Calculations on MgCo<sub>3</sub>Ni<sub>3</sub>Sn<sub>6</sub> [Cmm2, #35] ((001) in-plane biaxial strain of +0.8%) with PBEsol yield a volume per atom of 15.9 Å3/atom.

In experiments on InLuO3 (P63cm), the density is 8.3 g/cm³. With PBE, we obtain for InLuO<sub>3</sub> [R32, #155] a ρ of 8.169 g/cm^3, a mean nearest-neighbour distance of 2.182 Å, a lattice parameter along the a axis of 5.618 Å, a lattice parameter c of 15.07 Å and an average of the 6 shortest interatomic distances from the In site of 2.238 Å.

With LDA, we obtain for K<sub>2</sub>SeO [P6<sub>3</sub>mc, #186] (+0.8% [0001] uniaxial strain) a lattice parameter along the a axis of 4.632 Å, a lattice parameter c of 9.845 Å, a ρ of 3.143 g/cm^3, a mean nearest-neighbour distance of 2.354 Å, a minimum first-shell distance around K of 2.718 Å and a longest K bond length in the first coordination shell of 3.541 Å.

Calculations on SnSi3 [Fmm2] with PBEsol (remark: without LO-TO splitting) yield a highest phonon wavenumber at q = 0 (without LO–TO splitting) of 477 1/cm.

With PBE+D3, we obtain for BaBrI [F-43m, #216] (remark: without LO-TO splitting) a highest phonon wavenumber at q = 0 (without LO–TO splitting) of 93 1/cm.

Calculations on Ta<sub>6</sub>WB<sub>7</sub> [C2/m, #12] with LDA yield a formation energy of -0.68 eV atom⁻¹.

Calculations on ZrGeTi<sub>2</sub>O<sub>8</sub> [P3, #143] (P = 8 GPa) with WC yield a computed band gap E<sub>g</sub> of 4.46 eV.

As measured, CaCr2O4 (phase not stated) has a density of 4.8 g/cm³ (pycnometry). Calculations on calcium chromite spinel (spin-unpolarized) with PBEsol yield a lattice parameter along the a axis of 8.523 Å, a ρ of 4.465 g/cm^3 and a mean nearest-neighbour distance of 1.999 Å.